compound	symmetry	theory	result
VNbCAs	#186	r2SCAN meta-GGA	unscreened Drude plasma energy 4.40 eV; minimum unscreened ħω_p over polarizations 4.07 eV; lowest-energy plasmon 21.14 eV; negative of the ratio of the real to the imaginary part of the permittivity at 633 nm 0.02; total solar absorptance of an opaque surface 43 %; visible light transmission (VLT) through a 10 nm film 24 %
Ga₂InAuSr	#44	r2SCAN meta-GGA	reflectance trough wavelength 460 nm; R at the reflectance dip 54 %
TaHfCN	#160	r2SCAN meta-GGA	absolute value of eQV_zz/h at the tantalum nucleus 138 MHz; frequency of the uppermost Ta NQR line 29.6 MHz; V_zz at the C nucleus 0.19 ×10²¹ V/m²; C quadrupolar asymmetry parameter η_Q 0.00; V_zz at the N nucleus -0.49 ×10²¹ V/m²; N quadrupolar asymmetry parameter η_Q 0.00
Cs₆H₄S	#63	r²SCAN+rVV10	electron effective mass 1.00 m_e
Al₃Ba₄Ge₅	#187	r2SCAN meta-GGA	average QTAIM atomic volume of Ba 29.4 Å3; average QTAIM atomic volume of Al 17.1 Å3; average QTAIM atomic volume of Ge 34.2 Å3
LaNbO₆Te	#2	HSE06 hybrid DFT	theoretical bandgap energy 4.84 eV
EuP5O14	P21/c	r2SCAN meta-GGA	d_NN(P–O) 1.46 angstrom; d_NN(Eu–O) 2.35 angstrom
C₁₉H₁₆BrNO	#4	r²SCAN+rVV10 shifted to the HSE06 gap	refractive index at 589 nm for light polarized along b 1.82; refractive index at 589 nm for light polarized at 43° to a 1.82; n (λ = 589 nm, E at 32° to c) 1.95
SnIn₄HgS₈	#160	HSE06 hybrid DFT	theoretical bandgap energy 0.00 eV
PdCsS	#12	r²SCAN+rVV10	E_form -0.85 eV/atom
MnCo8	I4/mmm	r2SCAN meta-GGA	V_zz at the Mn nucleus -0.07 ×10²¹ V/m²; Mn quadrupolar asymmetry parameter η_Q 0.00; absolute value of eQV_zz/h at the manganese nucleus 0.544 MHz; frequency of the uppermost Mn NQR line 0.163 MHz
CeIr2Ge2	P4/nmm	r2SCAN meta-GGA	N(E_F) with SOC 0.71 per eV per atom
silicon ditelluride (SiTe₂)	#72	r²SCAN+rVV10	electron density-of-states effective mass 0.39 m_e; 300 K effective density of conduction-band states N_C 6e+18 per cm³; splitting between the lowest and second-lowest conduction bands 2.06 eV; effective hole mass 0.89 m_e; m_dh* 1.7 m_e; effective density of states in the valence band at room temperature 5.4e+19 per cm³
PdLiF₅	#15	HSE06 hybrid DFT	theoretical smallest valence-to-conduction band separation at the same k-point 2.42 eV; theoretical SOC-corrected band gap 2.43 eV
MgCu₂K₂Se₄	#12	r2SCAN meta-GGA	plasma energy ħω_p 2.29 eV; Fermi-surface rms average of v_F 2.72 ×10⁵ m/s; ρ_0λ product 27.2 ×10⁻¹⁶ Ω m²; minimum plasma energy ħω_p 1.04 eV; maximum plasma frequency 3.14 eV; best-axis ρλ 15.5 ×10⁻¹⁶ Ω m²
Zn₂AgTe₃	#9	r²SCAN+rVV10	per-atom electron population of the occupied Ag(4d) states 9.8; E_F-referenced center of mass of the occupied Ag 4d partial DOS -3.98 eV; per-atom electron population of the occupied Zn(3d) states 10; E_F-referenced center of mass of the occupied Zn 3d partial DOS -6.81 eV; per-atom electron population of the occupied Te(5s) states 1.9; E_F-referenced center of mass of the occupied Te 5s partial DOS -11.05 eV